At the DD-PBE0 on HSE06 geometries level, the N_P–V_P pair in zinc-blende indium phosphide (charge 0, spin 1/2, about C1 symmetry, nucleus: In with 1 N at 2.23 Å and 3 P at 2.58 to 2.59 Å, 3.72 Å from the atom with the most spin) (remark: this charge is never the stable one; the isotropic part lacks core polarization) shows an isotropic hyperfine coupling constant a_iso for ¹¹⁵In of 207 MHz and an anisotropic ¹¹⁵In hyperfine interaction constant b (A∥ = a + 2b) of 8.51 MHz.

According to DD-PBE0 on HSE06 geometries, W on In's site next to a vacancy of In in InGaZnO4 (P2/m) (Ga and Zn ordered in rows, charge -1, spin 1/2, on the In site with 6 O at a mean 2.19 Å and the In site with 6 O at a mean 2.19 Å, about C1 symmetry, nucleus: In with 6 O at 2.09 to 2.25 Å, 3.27 Å from the atom with the most spin) (remark: sensitive to the k-mesh; the isotropic part lacks core polarization) has an isotropic hyperfine coupling constant a_iso for ¹¹⁵In of 537 MHz and an anisotropic ¹¹⁵In hyperfine interaction constant b (A∥ = a + 2b) of 7.66 MHz.

According to r2SCAN on HSE06 geometries, the Mg_In–Sn_In pair in bixbyite indium oxide (charge +1, spin 1/2, on the In site with 6 O at a mean 2.18 Å and the In site with 6 O at a mean 2.19 Å, about C1 symmetry, nucleus: In with 6 O at 2.13 to 2.27 Å, 4.64 Å from the atom with the most spin) (remark: the isotropic part lacks core polarization) has an isotropic hyperfine coupling constant a_iso for ¹¹⁵In of -93.9 MHz and an anisotropic ¹¹⁵In hyperfine interaction constant b (A∥ = a + 2b) of 4.33 MHz.